DFT results

Crystal & Symmetry & Functional & Result \\
\hline
rhombohedral As$_2$GeZn & #160 & r²SCAN & Zn 3d electron count per atom (filled states) 10; barycentre of the filled part of the Zn 3d band referenced to the Fermi energy -7.18 eV; Ge 4s electron count per atom (filled states) 1.4; barycentre of the filled part of the Ge 4s band referenced to the Fermi energy -9.71 eV; Ge 4p electron count per atom (filled states) 2.4; As 4s electron count per atom (filled states) 1.7 \\
tetragonal InRu$_2$Ta & #123 & r²SCAN & In 5p electron count per atom (filled states) 2.2; barycentre of the filled part of the In 5p band referenced to the Fermi energy -4.01 eV \\
monoclinic YCr$_4$Cm$_3$O$_{12}$ & #6 & r²SCAN+U & per-atom curium 5f orbital population (occupied states) 7.1; ε_5f − E$_{VBM}$ (Cm, occupied states) -1.22 eV; O 2p electron count per atom (filled states) 4.9; occupied O 2p band center relative to the valence band maximum -3.38 eV \\
monoclinic AsSe$_4$Te & #12 & r²SCAN+rVV10 & Se 4p electron count per atom (filled states) 4.3; barycentre of the filled part of the Se 4p band referenced to the Fermi energy -2.66 eV \\